Simulation summary

Q: What does optB88-vdW give for an I dopant on a Te site in GaSiTe$_4$ in I$\bar{4}$ (site fraction 1/20) (remark: doubtful: it includes the strain energy of another functional's geometry)?
A: The substitution energy is -0.8 eV.

Task: estimate the mBEEF result for a Zn dopant on a Mg site in MgPt$_2$Ga in I4/mmm (site fraction 1/8) (remark: doubtful: it includes the strain energy of another functional's geometry).
Answer: substitution energy 0.9 eV

Task: estimate the r²SCAN result for Zr substituting for Nb (site 4 of 4) in MgNb4O10 in P1 (1 in 8).
Answer: substitution energy -2.2 eV

Task: estimate the r²SCAN result for N substituting for C (site 3 of 8) in Ti3Si5C8 in Pm (1 in 16).
Answer: substitution energy -2.0 eV

Task: estimate the MS0 result for a Ga dopant on a Zn site in ZnAlPS in R3m (site fraction 1/16) (remark: doubtful: it includes the strain energy of another functional's geometry).
Answer: substitution energy 1.9 eV

Q: What does MACE-MPA-0 (machine-learned potential) give for Ge substituting for As (site 2 of 2) in Nb4AsP3 in Pm (1 in 4)?
A: The substitution energy is 0.8 eV.

Task: estimate the rev-vdW-DF2 result for Mo substituting for Ta in TaS2 in R-3m (1 in 8) (remark: doubtful: it includes the strain energy of another functional's geometry).
Answer: substitution energy 1.4 eV

Task: estimate the HSE result for a Sb dopant on a Sn site in HgSnAs$_2$ in I$\bar{4}$2d (site fraction 1/8).
Answer: substitution energy 1.1 eV